polar orthorhombic (Pca21) Hf0.5Zr0.5O2 with Ba on 6.25% of the cation sites and W on 6.25% of the cation sites (stress-free, one quasi-random Hf14Zr14Ba2W2O64 cell, uniform polarization reversal with oxygen crossing the cation planes, through Pbcm) was studied in DFT (LDA) (remark: not checked against measurements), where its ferroelectric switching energy barrier equals 116.2 meV per formula unit, its reaction energy of polarization switching, E$_{final}$ − E$_{initial}$, without dopant rearrangement equals 1.1 meV per formula unit and its P$_{sp}$ (half the switching charge along c) equals 73.2 μC/cm².